Calculated properties

[DFT-r2SCAN] Si (Fd-3m), (100) equi-biaxial tensile straining with free Poisson relaxation perpendicular to the plane: strain along the plane normal under 12% biaxial strain = -10.3 %, strain along the plane normal under 14% biaxial strain = -12.6 %, strain along the plane normal under 16% biaxial strain = -15.7 %, strain along the plane normal under 18% biaxial strain = -19.6 %, strain along the plane normal under 18.5% biaxial strain = -20.9 %, strain along the plane normal under 19% biaxial strain = -22.1 %
[HISS + one-dimensional multiphonon theory with HSE06 coupling] 4H-SiC, interstitial tungsten (W_i), net magnetization 1 μB (q = +3), 0 μB (q = +2) (remark: the repulsion is overstated; depends on where the coupling is taken; such values missed their lab check badly, and real capture can be far faster): direct non-radiative multiphonon capture cross-section for holes at 300 K, defect initially in charge state +2 = 3e-21 cm²
[DFT-r2SCAN] zincblende AlAs, tin at the arsenic position (Sn_As) (remark: this charge state isn't settled): Bader charge on Sn for defect charge state q = +1 = -1.40 e
[ωB97M-V//ωB97X-D3(BJ)] gaseous RhCp(CO)(NCMe), name: (acetonitrile)(carbonyl)(cyclopentadienyl)rhodium: N 2p contribution to the orbital occupied by the extra electron in the rearranged anion = 34 %, Rh 4d contribution to the orbital occupied by the extra electron in the rearranged anion = 28 %, C 2p contribution to the orbital occupied by the extra electron in the rearranged anion = 24 %, Rh 5s contribution to the orbital occupied by the extra electron in the rearranged anion = 7 %, C 2s contribution to the orbital occupied by the extra electron in the rearranged anion = 4 %, square root of the mean-square radius of the rearranged anion's excess-electron orbital = 2.1 Å